Calculated properties

r²SCAN+U predicts that Ni<sub>3</sub>TiSb<sub>2</sub>(PO<sub>4</sub>)<sub>6</sub> [R3] has a Pugh ratio (K/G) of 2.16, a compressional wave velocity of 6.52 km s⁻¹, a S-wave velocity V<sub>S</sub> of 3.49 km s⁻¹, a Debye sound velocity v<sub>D</sub> of 3.90 km s⁻¹, a T<sub>Debye</sub> of 500 K and a minimum lattice thermal conductivity of 1.4 W/(m·K).
r²SCAN+U gives BaNi2F6 [P-31m] a Pugh ratio (K/G) of 3.02, a compressional wave velocity of 4.82 km s⁻¹, a S-wave velocity V<sub>S</sub> of 2.31 km s⁻¹, a Debye sound velocity v<sub>D</sub> of 2.59 km s⁻¹, a T<sub>Debye</sub> of 312 K and a minimum lattice thermal conductivity of 0.86 W/(m·K).
r²SCAN predicts that Be4Si2O7(OH)2 [Cmc21] has a Pugh ratio (K/G) of 0.95, a compressional wave velocity of 8.32 km s⁻¹, a S-wave velocity V<sub>S</sub> of 5.50 km s⁻¹, a Debye sound velocity v<sub>D</sub> of 6.02 km s⁻¹, a T<sub>Debye</sub> of 865 K and a minimum lattice thermal conductivity of 2.5 W/(m·K).
r²SCAN predicts that SrMgSF<sub>2</sub> [P4mm] has a Pugh ratio (K/G) of 2.25, a compressional wave velocity of 5.46 km s⁻¹, a S-wave velocity V<sub>S</sub> of 2.88 km s⁻¹, a Debye sound velocity v<sub>D</sub> of 3.22 km s⁻¹, a T<sub>Debye</sub> of 370 K and a minimum lattice thermal conductivity of 0.93 W/(m·K).
r²SCAN gives Sc<sub>5</sub>TaRh<sub>6</sub> [Cmmm] (remark: metallic, and in good metals electrons carry most of the heat) a Pugh ratio (K/G) of 4.84, a compressional wave velocity of 4.80 km s⁻¹, a S-wave velocity V<sub>S</sub> of 1.93 km s⁻¹, a Debye sound velocity v<sub>D</sub> of 2.19 km s⁻¹, a T<sub>Debye</sub> of 255 K and a minimum lattice thermal conductivity of 0.74 W/(m·K).
r²SCAN+rVV10 gives Cs<sub>2</sub>GeSe<sub>4</sub> [C2/m] a Pugh ratio (K/G) of 2.08, a compressional wave velocity of 2.48 km s⁻¹, a S-wave velocity V<sub>S</sub> of 1.34 km s⁻¹, a Debye sound velocity v<sub>D</sub> of 1.50 km s⁻¹, a T<sub>Debye</sub> of 136 K and a minimum lattice thermal conductivity of 0.27 W/(m·K).
r²SCAN+rVV10 predicts that C24H16Br4Cu2FeN8 [P-1] has a Pugh ratio (K/G) of 2.64, a compressional wave velocity of 3.59 km s⁻¹, a S-wave velocity V<sub>S</sub> of 1.80 km s⁻¹, a Debye sound velocity v<sub>D</sub> of 2.02 km s⁻¹, a T<sub>Debye</sub> of 265 K and a minimum lattice thermal conductivity of 0.78 W/(m·K).
r²SCAN predicts that Y<sub>4</sub>CuSeS<sub>2</sub> [P2/m] (remark: metallic, and in good metals electrons carry most of the heat) has a Pugh ratio (K/G) of 1.97, a compressional wave velocity of 5.12 km s⁻¹, a S-wave velocity V<sub>S</sub> of 2.82 km s⁻¹, a Debye sound velocity v<sub>D</sub> of 3.14 km s⁻¹, a T<sub>Debye</sub> of 331 K and a minimum lattice thermal conductivity of 0.75 W/(m·K).
r²SCAN predicts that Sr<sub>3</sub>WN<sub>3</sub> [P6<sub>3</sub>/m] (remark: metallic, and in good metals electrons carry most of the heat) has a Pugh ratio (K/G) of 1.85, a compressional wave velocity of 4.35 km s⁻¹, a S-wave velocity V<sub>S</sub> of 2.44 km s⁻¹, a Debye sound velocity v<sub>D</sub> of 2.71 km s⁻¹, a T<sub>Debye</sub> of 294 K and a minimum lattice thermal conductivity of 0.68 W/(m·K).
r²SCAN predicts that Cu(O<sub>2</sub>)(SeO<sub>3</sub>) [P2<sub>1</sub>2<sub>1</sub>2<sub>1</sub>] has a Pugh ratio (K/G) of 1.94, a compressional wave velocity of 2.73 km s⁻¹, a S-wave velocity V<sub>S</sub> of 1.51 km s⁻¹, a Debye sound velocity v<sub>D</sub> of 1.68 km s⁻¹, a T<sub>Debye</sub> of 205 K and a minimum lattice thermal conductivity of 0.54 W/(m·K).
r²SCAN predicts that LaRhSn2 [Cmcm] has a Pugh ratio (K/G) of 2.66, a compressional wave velocity of 4.09 km s⁻¹, a S-wave velocity V<sub>S</sub> of 2.05 km s⁻¹, a Debye sound velocity v<sub>D</sub> of 2.29 km s⁻¹, a T<sub>Debye</sub> of 236 K and a minimum lattice thermal conductivity of 0.54 W/(m·K).
r²SCAN predicts that KY<sub>2</sub>CuS<sub>4</sub> [Cmcm] has a Pugh ratio (K/G) of 1.66, a compressional wave velocity of 5.28 km s⁻¹, a S-wave velocity V<sub>S</sub> of 3.05 km s⁻¹, a Debye sound velocity v<sub>D</sub> of 3.39 km s⁻¹, a T<sub>Debye</sub> of 356 K and a minimum lattice thermal conductivity of 0.79 W/(m·K).